DFT results

With RPBE//rev-vdW-DF2, we obtain for the reaction Ru(PhEt)(chd)* → Ru(PhEt)* + chd* on Ru(10-15) precovered with 5.9 O per nm² (1.69 nm² cell, PhEt: ethylbenzene, chd: 1,3-cyclohexadiene) (remark: the barrier may be far too high, as the path may not begin at the reactant's lowest pose; the layer rearranges into a higher form than its reference, and a lower one may exist; the search may have missed a lower arrangement of the layer; only an estimate, as no saddle converged) a TS energy vs. gas-phase reactant of 0.32 eV and a coverage-induced shift of the transition-state energy from its clean-surface value, both relative to the gas phase of 2.09 eV.